formula & space group & theory & formation energy per atom [eV/atom] \\
\hline
Hf4Al11Si & Pmmm & r²SCAN & -0.41 \\